DFT results

## CH₃CH(CH₃)CH₃* → CH₃CH(CH₂)CH₃* + H* on the Al-terminated RuAl(100) surface
harmonic transition-state theory on optB88-vdW//rev-vdW-DF2 results
remark: the same calculation in rev-vdW-DF2 missed its lab check on barriers
base-10 logarithm of the forward reaction rate constant in s⁻¹ at 200 °C: -3.1
base-10 logarithm of the forward reaction rate constant in s⁻¹ at 300 °C: -0.5
base-10 logarithm of the forward reaction rate constant in s⁻¹ at 400 °C: 1.3
log10 kb (s⁻¹ per site, unit coverages) at 300 °C: -0.5
log10 of the reaction probability per gas-surface collision at 300 °C: -11.9

## the reaction Al(CH3)3Cl* → Al(CH3)3* + Cl* on Al-terminated θ-CuAl2(001)
harmonic transition-state theory on RPBE//rev-vdW-DF2 results
remark: no saddle, as the path falls straight to the products
base-10 logarithm of the forward reaction rate constant in s⁻¹ at 200 °C: 4.6
base-10 logarithm of the forward reaction rate constant in s⁻¹ at 300 °C: 5.6
base-10 logarithm of the forward reaction rate constant in s⁻¹ at 400 °C: 6.4
log10 kb (s⁻¹ per site, unit coverages) at 300 °C: 4.7

## *CH₃NCH → *CH₃NC + *H over Mo(111)
harmonic transition-state theory on RPBE//rev-vdW-DF2 results
base-10 logarithm of the forward reaction rate constant in s⁻¹ at 200 °C: 10.2
base-10 logarithm of the forward reaction rate constant in s⁻¹ at 300 °C: 10.7
base-10 logarithm of the forward reaction rate constant in s⁻¹ at 400 °C: 11.0
log10 kb (s⁻¹ per site, unit coverages) at 300 °C: 6.2

## surface reaction Mo(NH)Cl(ads) + H(ads) → Mo(NH)(ads) + HCl(ads) on Mo/N-terminated β-Mo₂N(001)
harmonic transition-state theory on r2SCAN+rVV10//rev-vdW-DF2 results
remark: the same calculation in rev-vdW-DF2 missed its lab check on barriers; the program warned about an electronic state; probably too high; only an estimate, as no saddle converged
log10 of the forward rate coefficient in s⁻¹ per surface site at 200 °C, for unit coverages of the reactants: -18.9
log10 of the forward rate coefficient in s⁻¹ per surface site at 300 °C, for unit coverages of the reactants: -13.0
log10 of the forward rate coefficient in s⁻¹ per surface site at 400 °C, for unit coverages of the reactants: -8.9
log10 kb (s⁻¹ per site, unit coverages) at 300 °C: 12.3

## HCHO* → HCO* + H* on Al/Ir-terminated IrAl(110)
harmonic transition-state theory on r2SCAN+rVV10//rev-vdW-DF2 results
remark: the same calculation in rev-vdW-DF2 missed its lab check on barriers
base-10 logarithm of the forward reaction rate constant in s⁻¹ at 200 °C: 6.9
base-10 logarithm of the forward reaction rate constant in s⁻¹ at 300 °C: 8.0
base-10 logarithm of the forward reaction rate constant in s⁻¹ at 400 °C: 8.8
log10 kb (s⁻¹ per site, unit coverages) at 300 °C: 1.0
log10 of the reaction probability per gas-surface collision at 300 °C: 0.0

## SiHCl₂* -> SiCl₂* + H* on PtSi(011) with Si termination, in the b < a < c setting
harmonic transition-state theory on rev-vdW-DF2 results
remark: this method missed its lab check on barriers
base-10 logarithm of the forward reaction rate constant in s⁻¹ at 200 °C: 7.8
base-10 logarithm of the forward reaction rate constant in s⁻¹ at 300 °C: 8.7
base-10 logarithm of the forward reaction rate constant in s⁻¹ at 400 °C: 9.3
log10 kb (s⁻¹ per site, unit coverages) at 300 °C: 5.9

## reaction Ru(PhEt)(chd)* → Ru(chd)* + PhEt* on Ru(0001) precovered with 0.6 PhEt per nm², 1.59 nm² cell, PhEt: ethylbenzene, chd: 1,3-cyclohexadiene
harmonic transition-state theory on optB88-vdW//rev-vdW-DF2 results
remark: the same calculation in rev-vdW-DF2 missed its lab check on clean surfaces' barriers; DFT didn't follow the whole path; may be too fast, as any rise to the separated fragments isn't counted
base-10 logarithm of the forward reaction rate constant in s⁻¹ at 200 °C: 3.4
base-10 logarithm of the forward reaction rate constant in s⁻¹ at 300 °C: 5.0
base-10 logarithm of the forward reaction rate constant in s⁻¹ at 400 °C: 6.2

## splitting of adsorbed C2 into 2 adsorbed carbon atoms on the silicon-terminated (101̄2) face of TaSi₂
harmonic transition-state theory on r2SCAN+rVV10//rev-vdW-DF2 results
remark: the same calculation in rev-vdW-DF2 missed its lab check on barriers; the saddle has no imaginary mode on a rigid slab
base-10 logarithm of the forward reaction rate constant in s⁻¹ at 200 °C: -0.1
base-10 logarithm of the forward reaction rate constant in s⁻¹ at 300 °C: 2.2
base-10 logarithm of the forward reaction rate constant in s⁻¹ at 400 °C: 3.9